According to DD-PBE0 on HSE06 geometries, Au on Si's site next to Sb on Si's site in diamond cubic Si (Fd-3m) (charge +1, spin 1/2, about Cs symmetry) (remark: the ground state is unsure) has a total spin-up minus spin-down population of the Au atoms of 0.16 electrons, a total spin-up minus spin-down population of the Sb atoms of 0.01 electrons and a total spin-up minus spin-down population of the Si atoms of 0.83 electrons.